Calculations on TaNb5Te12 (C2/m) with r2SCAN+rVV10 yield a field gradient Vzz (Ta) of -19.9 ×10²¹ V/m², a field gradient's asymmetry (Ta) of 0.01, a quadrupole coupling size (Ta) of 1525 MHz and a highest NQR line (Ta) of 327 MHz. With DFT-HSE06, we obtain for Rb3TiF7 (P4/mbm) a computed least direct gap of 5.28 eV and a computed band gap with spin-orbit coupling of 5.26 eV. With DFT-r2SCAN, we obtain for Fe2RhPt (Cmmm) an electrons per atom (filled shells, Fe 3d) of 6.4, a band centre from the Fermi level (filled shells, Fe 3d) of -3.78 eV, an electrons per atom (filled shells, Rh 4d) of 8.4, a band centre from the Fermi level (filled shells, Rh 4d) of -2.79 eV, an electrons per atom (filled shells, Pt 5d) of 9.0 and a band centre from the Fermi level (filled shells, Pt 5d) of -4.24 eV. Calculations on V2W5 (C2/m) with DFT-r2SCAN yield a mean Bader basin volume (V) of 10.2 Å³ and a mean Bader basin volume (W) of 17.1 Å³. Calculations on Sc2Pt2Al (C2/c) with DFT-r2SCAN yield a wavelength (dip in reflectance) of 390 nm and a reflectance (dip in reflectance) of 40 %. With DFT-r2SCAN, we obtain for ScZr5Ga3 (P63/mcm) a magnetic moment of 0.1 μB per atom. With DFT-r2SCAN, we obtain for Cu2InS3 (Cc) a field gradient Vzz (In) of 4.11 ×10²¹ V/m², a field gradient's asymmetry (In) of 0.91, a quadrupole coupling size (In) of 76.7 MHz and a highest NQR line (In) of 11.9 MHz. With r2SCAN+U, we obtain for BaMnFeF7 (Cc) a nearest neighbours (Fe–F) of 1.90 Å, a nearest neighbours (Mn–F) of 2.06 Å and a nearest neighbours (Ba–F) of 2.68 Å. With DFT-HSE06, we obtain for C4H12N2O8P2Zn2 (P-1) a computed least direct gap of 6.17 eV and a computed band gap with spin-orbit coupling of 6.17 eV. Calculations on C13H14Cl2CoN2 (P21/m) with r2SCAN+rVV10 yield an elastic constant (C44) of 1.3 GPa, an elastic constant (C55) of 4.3 GPa, an elastic constant (C66) of 5.0 GPa, an elastic constant (C15) of 0.0 GPa, an elastic constant (C25) of -2.6 GPa and an elastic constant (C35) of 3.1 GPa. Calculations on BaMnRuAs2 (I-4m2) with DFT-r2SCAN yield a site moments (Mn) of 3.30 μB, a site moments (Ru) of -0.42 μB and a site moments (As) of -0.09 μB. With r2SCAN+rVV10, we obtain for RbKI2 (R-3m) a field gradient Vzz (Rb) of -0.58 ×10²¹ V/m², a field gradient's asymmetry (Rb) of 0.00, a quadrupole coupling size (Rb) of 1.88 MHz, a highest NQR line (Rb) of 0.939 MHz, a field gradient Vzz (K) of 0.194 ×10²¹ V/m² and a field gradient's asymmetry (K) of 0.00.